Simulation summary

| compound | space group | case | functional | remark | result | experiment |
|---|---|---|---|---|---|---|
| monoclinic Nb6C5 | C2/m | V substituting for Nb (site 1 of 2), 1 in 18 | PET-MAD-S 1.6 (machine-learned potential) | - | substitution energy E_sub 0.50 eV | - |
| Ag3CuSi2S2Se4 | P1 | - | HSE06 | - | ρ_calc 5.029 g/cc; average nearest-neighbor distance 2.322 Å; cell parameter a 6.362 Å; b 7.007 Å; length of lattice vector c 7.009 Å; mean Cu–neighbor distance (4 nearest neighbors) 2.450 Å | - |
| Nb3V2C2N3 | P3m1 | Zr substituting for Nb (site 1 of 3), 1 in 12 | r2SCAN | - | substitution energy E_sub 0.53 eV | - |
| SnCdAsSb | I2_12_12_1 | point defect P_Sb, dopant: P, 25% | r²SCAN+D3(BJ) | - | calculated gap between the highest occupied and lowest unoccupied levels 0.000 eV | - |
| PuCl3 | P63/m | - | r²SCAN+SOC | - | highest spin moment of any atom 4.832 μ_B; highest atom-resolved orbital moment mL in absolute value 1.871 μ_B | - |
| InRh2Fe | Fm-3m | point defect Cu_Rh, 1 out of 16 | PBEsol | - | DOS within ~0.4 eV of EF 0.970 states/eV per atom; spin polarization around the Fermi energy -69.00 %; net spin magnetization integrated over the cell 32.5 μ_B; highest spin moment of any atom 3.253 μ_B | - |
| (1 0 0) In5Ti2Zr surface | I4/mmm | 6.4 Å thick film | HSE06 | - | calculated E_gap 0.00 eV | - |
| HgCu2O4 | I4_1/amd | neutral point defect Hg_Cu, vs. pure elements, 28 atoms/cell | r2SCAN | - | energy of formation 2.01 eV | - |
| PtCs2P2 | C2/c | point defect Se_P, 1 out of 12 | r2SCAN | doubtful: it includes the strain energy of another functional's geometry | substitution energy E_sub -0.27 eV | - |
| magnesium orthovanadate (Mg3V2O8) | Cmce | point defect W_Mg (site 1 of 2), 1 out of 6 | r²SCAN+rVV10 | - | substitution energy E_sub 4.55 eV | - |
| Hf4CaS8 | R-3m | neutral point defect V_Hf (site 1 of 2), vs. pure elements, 26 atoms/cell | HSE06 | doubtful: it includes the strain energy of another functional's geometry | energy of formation 4.82 eV | - |
| PtNiCu2 | P4mm | - | rVV10 | doubtful | magnetic moment 0.09 μB/atom | - |
| GaInTe2 | - | point defect Ni_In in a sheet, 1 out of 9 | r²SCAN+rVV10 | doubtful | WF 5.06 eV | - |
| Sc2V3O8 | C2/m | (100) surface, 9.9 Å film | r2SCAN | - | magnetic moment 0.38 μB/atom | - |
| Ta2PtSe6 | - | sheet | r²SCAN-L | - | DOS within ~0.4 eV of EF 0.167 states/eV per atom | - |
| rhombohedral cadmium metastannate | - | point defect Br_O, 1 out of 24 | HSE06 | - | calculated widest band gap in the vicinity of the Fermi level 2.299 eV; calculated gap between the highest occupied and lowest unoccupied levels 0.000 eV | undoped CdSnO3 (ilmenite, R-3): band gap 3.07 eV |
| In3B3P5As | P3m1 | point defect Si_B (next to 3 As and 1 P), 1 out of 9 | r2SCAN | - | substitution energy E_sub -0.29 eV | - |
| Ti4Ru3Cu | Pmmm | - | BEEF-vdW | - | DOS within ~0.4 eV of EF 0.630 states/eV per atom | - |
| calcium thiosilicate (Ca2SiS4) | Fddd | (0 1 0) surface plane, 11.9 Å thick film | BLYP | - | ionisation energy 5.45 eV | - |
| Ca5Ir2Bi | Fmmm | neutral Ir vacancy, 32-atom cell, from the pure elements | r2SCAN | - | energy of formation 1.16 eV | - |
| ZnNiIrTa | I-4m2 | point defect Pt_Ir, 1 out of 8 | MACE-MPA-0 (machine-learned potential) | - | substitution energy E_sub -0.13 eV | - |
| (0 1 0) Cr2ScTe4 surface | C2/m | 9.9 Å thick film | HSE06 | - | magnetic moment 1.00 μB/atom | - |
| Zn3S2Se | P63mc | Cd substituting for Zn (next to 3 S and 1 Se), 1 in 24 | r2SCAN | - | cell parameter a 3.885 Å; length of lattice vector c 19.14 Å; average distance from the dopant site to its 4 nearest neighbors 2.529 Å; per-atom volume change ΔV/V0 1.110 % | - |
| rubidium tetrabromoaurate (RbAuBr4) | P2_1/c | (0 0 1) surface plane, 13.1 Å thick film | sX-LDA | - | calculated Eg (direct) 1.917 eV | - |
| Mo3NbTi4C4 | R3m | - | LDA | - | DOS within ~0.4 eV of EF 0.820 states/eV per atom | - |
| ilmenite-type magnesium metatitanate | - | point defect Ag_Ti, 1 out of 8 | LC-ωPBE | - | net spin magnetization integrated over the cell 1 μ_B; highest spin moment of any atom 0.449 μ_B | - |
| (1 0 0) Hf5C4N surface | C2/m | 14.1 Å thick film | HISS | doubtful: it includes the strain energy of another functional's geometry | E_surf 4.61 J m-2 | - |
| (0 1 0) Au3Sb2 surface | Pbam | 8.4 Å thick film | MACE-MPA-0 (machine-learned potential) | - | E_surf 0.25 J m-2 | - |
| (0 1 0) PbHfCa2O6 surface | P2_1/c | 8.7 Å thick film | MACE-MPA-0 (machine-learned potential) | - | E_surf 1.08 J m-2 | - |
| barium indate (Ba2In2O5) | C2/c | neutral point defect V_Ba (site 2 of 2), vs. pure elements, 36 atoms/cell | r²SCAN+D3(BJ) | - | energy of formation 9.20 eV | - |
| U3Al2Si3 | I4cm | - | PBEsol | - | DOS within ~0.4 eV of EF 1.775 states/eV per atom; spin polarization around the Fermi energy 15.46 %; highest spin moment of any atom 1.302 μ_B | - |
| 4H-AgI | P63mc | sheet, 2 layers | HSE06+D3 | - | average nearest-neighbor distance 2.870 Å; thickness d from the bottommost to the topmost atom 11.48 Å; average interlayer spacing 7.413 Å | - |